First-principles data

| formula | symmetry | functional | mixing enthalpy with respect to P42/mnm CdTe and P42/mnm HgTe [meV atom⁻¹] |
|---|---|---|---|
| ordered Cd0.75Hg0.25Te | Amm2, orthorhombic | MACE-MPA-0+D3(BJ) (machine-learned potential) | 0.165 |